Calculated properties

compound & symmetry & case & theory & 4-phonon to total scattering rate ratio τ_4ph⁻¹/τ_tot⁻¹ for heat-carrying modes (phonon BTE, r2SCAN+U, 300 K) [%] & MFP above which phonons contribute half of κL at 300 K from the Boltzmann transport equation with r²SCAN+U [nm] \\
\hline
CuCdMn2O6 & C2/m & temperature: 300 & r2SCAN+U & 6.7 & 17.6 \\